[DFT (r2SCAN)] Ga2O3 (Pbcn): net spin moment = 0.00 Bohr magnetons per atom
[DFT (r2SCAN)] M-YTaO4 (C2/c): net spin moment = 0.00 Bohr magnetons per atom
[DFT (r2SCAN)] rhombohedral RhP₃H₆ (R3̄c): net spin moment = 0.00 Bohr magnetons per atom
[DFT (r2SCAN)] rhombohedral Fe₂Ba₂O₃S₂ (R3̄c): net spin moment = 0.00 Bohr magnetons per atom
[r2SCAN+U] monoclinic W₂FeLiO₈ (C2/c): net spin moment = 0.00 Bohr magnetons per atom
[DFT (r2SCAN)] monoclinic BaO₆ (C2/c): net spin moment = 0.57 Bohr magnetons per atom
[r2SCAN+U] Mn2(CO3)(SeO3) (Pc): net spin moment = 0.00 Bohr magnetons per atom
[DFT (r2SCAN)] tetragonal AlTcSi (P4/nmm): net spin moment = 0.00 Bohr magnetons per atom
[r2SCAN+U] tetragonal IrFeO₄ (I4₁md): net spin moment = 0.00 Bohr magnetons per atom
[DFT (r2SCAN)] ZnCaSi₂O₆ clinopyroxene: net spin moment = 0.00 Bohr magnetons per atom
[DFT-PBE] hexagonal NbGd₂B₆ (P6/mmm): net spin moment = 0.00 Bohr magnetons per atom
[DFT (r2SCAN)] tetragonal Mn₄KAsSe₃ (I4̄m2): net spin moment = 0.00 Bohr magnetons per atom
[DFT (r2SCAN)] monoclinic LiHS (C2): net spin moment = 0.00 Bohr magnetons per atom
[DFT (r2SCAN)] tetragonal V₃La₅N₁₀ (P4mm): net spin moment = 0.00 Bohr magnetons per atom
[hybrid DFT (HSE06)] NaBaYWO6 (F-43m): net spin moment = 0.00 Bohr magnetons per atom
[r2SCAN+D3] tetragonal VLiNa₂O₄ (I4̄2m): net spin moment = 0.00 Bohr magnetons per atom